Q: What does PBEsol give for rutile TiO2 with 1 Al for Ti and 1 F for O in 8 formula units (lowest arrangement found, (110) film at +2% biaxial strain, space group P1, the ideal rutile cell's axes a ≤ b, single domain at 0 K and fixed strain) (remark: the same calculation in r2SCAN+rVV10 missed its lab check; the cell is polar, so this may be a frozen ferroelectric's response; undoped rutile TiO2 comes out much too soft)?
A: The mean static permittivity is 130, the static permittivity normal to the film is 76.3, the static permittivity along a is 130, the static permittivity along b is 136 and the static permittivity along c is 125.

Task: estimate the r²SCAN+rVV10//rev-vdW-DF2 result for I elimination from adsorbed cyclo[CH(SiI<sub>3</sub>)CHCHCHCH] to adsorbed cyclo[CH(SiI<sub>2</sub>)CHCHCHCH] plus adsorbed I on the Si-terminated CoSi<sub>2</sub>(111) surface (remark: the same calculation in rev-vdW-DF2 missed its lab check).
Answer: activation barrier from the adsorbed reactant 0.88 eV and energy of the transition state relative to the gas-phase reactant -0.43 eV

Q: What does ωB97M-V//PBE0-D3(BJ) give for the gas-phase reaction ZnF2 + NH3 → ZnF(NH2) + HF (remark: not checked against measurements)?
A: The reaction enthalpy at 298 K is 38.5 kJ/mol, the Gibbs energy of reaction at 298 K and 1 bar is 35 kJ/mol, the Gibbs energy of reaction at 500 K and 1 bar is 32 kJ/mol and the Gibbs energy of reaction at 700 K and 1 bar is 29 kJ/mol.

Q: What does harmonic transition-state theory on optB88-vdW//rev-vdW-DF2 give for the decomposition step of surface-bound cyclic CH(CH<sub>3</sub>)CH<sub>2</sub>CH<sub>2</sub>CH<sub>2</sub>CH<sub>2</sub> to cyclic C(CH<sub>3</sub>)CH<sub>2</sub>CH<sub>2</sub>CH<sub>2</sub>CH<sub>2</sub> plus adsorbed H on Ir(211) (remark: the same calculation in rev-vdW-DF2 missed its lab check on barriers)?
A: The log10 of the forward rate constant in s⁻¹ (200 °C) is 7.9, the log10 of the forward rate constant in s⁻¹ (300 °C) is 8.6, the log10 of the forward rate constant in s⁻¹ (400 °C) is 9.1, the log10 of the backward rate constant in s⁻¹ (300 °C, per site at unit coverages) is 3.8 and the log10 of the reaction probability per collision from the gas (300 °C) is -0.1.

Task: estimate the ωB97X-D3(BJ) result for gaseous LaCl2(OMe)⁺ (doublet, cation of: dichloro(methoxo)lanthanum).
Answer: La-Cl distance (center to ligand) 2.519 Å, La-O distance 2.468 Å, Cl-La-Cl angle 110 degrees, smallest Cl-La-O angle 89 degrees and largest Cl-La-O angle 91 degrees

Q: What does HSE06 (partly with r²SCAN force constants) + T-matrix and Boltzmann transport give for Bi<sub>Si</sub> in zincblende Ge<sub>0.5</sub>Si<sub>0.5</sub> (ordered cell, defect charge +1, defect density 1e20 cm⁻³, scattering by free carriers not included) (remark: the same calculation in r2SCAN missed its lab check on dopants that give free carriers; from a small supercell, whose images affect the defect strongly; the real, disordered material conducts heat much less well)?
A: The mean phonon-defect scattering rate (0.5 THz) is 0.069 ns⁻¹, the mean phonon-defect scattering rate (1 THz) is 1.9 ns⁻¹, the mean phonon-defect scattering rate (1.5 THz) is 50 ns⁻¹, the mean phonon-defect scattering rate (2 THz) is 210 ns⁻¹, the mean phonon-defect scattering rate (3 THz) is 52 ns⁻¹ and the mean phonon-defect scattering rate (4 THz) is 50 ns⁻¹.

Task: estimate the transition-state theory on r²SCAN+rVV10 result for tricarbonyl(trimethylenemethane)ruthenium adsorbed on a full inhibitor layer of benzaldehyde (bound by benzaldehyde → C7H5O* + ½ H2; 2.5 per nm²) on pristine Ru(0001) (supercell area 1.57 nm², p<sub>gas</sub> = 10 Pa) (remark: not checked against measurements; with estimated vibrations).
Answer: log10 of the equilibrium fractional coverage by the intact molecule, ignoring reactions (250 °C) -7.2

Task: estimate the TASK result for interstitial H near the SiO<sub>2</sub>/Si<sub>0.5</sub>Ge<sub>0.5</sub>(001) interface, with the Si<sub>0.5</sub>Ge<sub>0.5</sub> strained to Si (1.8 Å from interface 1 in a-SiO<sub>2</sub>, bonded to 1 Si for q = +1 and to 1 Si for q = -1) (remark: one site in one model; the same calculation in HSE06 missed its lab check).
Answer: effective correlation energy U (charge 0) 0.74 eV

Q: What does scalar-relativistic r²SCAN give for a neutral Ar atom interacting with a neutral Ni atom in vacuum (spin treatment: unrestricted, state: lowest found)?
A: The expectation value of S² (0.5 Å apart) is 0.00, the expectation value of S² (0.6 Å apart) is 0.00, the expectation value of S² (0.7 Å apart) is 0.00, the expectation value of S² (0.8 Å apart) is 0.00, the expectation value of S² (0.9 Å apart) is 0.00 and the expectation value of S² (1 Å apart) is 0.00.

Q: What does rev-vdW-DF2 give for the reaction Al(N(CH3)2)(Cp)* → Al(Cp)* + N(CH3)2* on Al-terminated Al3Ti(110) (remark: this method puts whole depositions too far uphill)?
A: The reaction energy (each species adsorbed separately) is 0.23 eV.

Q: What does r²SCAN+rVV10 give for the reaction N-H* + MoCl5 → N-MoCl4* + HCl at a full inhibitor layer of 1,2-ethanedithiol (bound by ethanedithiol + NH2* → C2H5S2* + NH3; 3.4 per nm²) on a-Si<sub>3</sub>N<sub>4</sub> surface bearing 4.3 NH<sub>2</sub> groups and 4.3 NH groups per nm² (1.16 nm² supercell) (remark: one patch of a glass that a learned potential made; the reference layer relaxed to a lower form; the slab has a lower form)?
A: The Bader charge of the reacting N atom at the transition state is -1.92 e, the Bader charge of the reacting H atom at the transition state is 0.42 e, the Bader charge of the reacting Mo atom at the transition state is 2.07 e and the Bader charge of the reacting Cl atom at the transition state is -0.59 e.

Task: estimate the r²SCAN+rVV10 result for the reaction BH* → B* + H* (decomposition of an adsorbed fragment; the group's H moves to a surface Si atom that is two bonds from its site) bridging the two atoms of one dimer (Si and Si) on clean Si(001)-(2×1) apart from the reaction site (2.36 nm² surface cell).
Answer: length of the new H-Si bond in the product 1.49 Å

Q: What does HSE06 on r²SCAN geometries give for an O atom (bonded to 1 In and 3 Zn; 2.84 Å from the defect) at an O vacancy holding one H (charge -1; as H on metal; the missing O was bonded to 2 In and 1 Zn; nearest metals Zn at 1.8 Å, In at 2.1 Å, In at 2.3 Å, In at 3.3 Å and In at 3.4 Å) in amorphous In-Ga-Zn oxide (In:Ga:Zn = 2:1:3) (remark: such values missed their lab check; a learned potential made the glass; metals trap two of the electrons, and in HSE06 such forms are almost never as stable as charge +1; includes a lasting rearrangement of the glass)?
A: The quadrupole coupling C_Q of ¹⁷O is -2.09 MHz.

Q: What does HSE06 give for H-decorated O vacancy near the interface of amorphous HfO<sub>2</sub> on amorphous InGa<sub>3</sub>Zn<sub>2</sub>O<sub>8</sub> (within non-crystalline HfO<sub>2</sub>, 2.0 Å from interface no. 1) (remark: one site in one model; not checked against measurements)?
A: The binding energy (positive if bound) relative to a free H atom (charge +1 before and after) is 3.45 eV.

Task: estimate the r2SCAN result for Cu_i in amorphous GeS<sub>2</sub> (q = -1, average of the lowest-energy sites of the cells) (remark: this method missed its lab check; a learned potential made the glass; the guest binds to a flaw of the glass in some cells).
Answer: distance from Cu to its nearest atom 2.21 Å

Task: estimate the HSE06 on r²SCAN+rVV10 geometries result for 12.5 cat.% Y + 6.25 cat.% Ti co-doped tetragonal ZrO<sub>2</sub> (P42/nmc) with compensating O vacancies on 3.12% of O sites (0 GPa, Zr<sub>26</sub>Y<sub>4</sub>Ti<sub>2</sub>O<sub>62</sub> quasirandom supercell, single configuration) (remark: the same calculation in r2SCAN+rVV10 missed its lab check; the polar phase is strongly distorted).
Answer: energy relative to the polar Pca21 phase -24.9 meV per formula unit